Computed values

| Formula | Case | Theory | CBM effective mass [m_e] |
|---|---|---|---|
| anosovite-type tantalum(V) nitride | +4.5% shear strain between [001] and [010] | DFT (LDA) | 0.39 |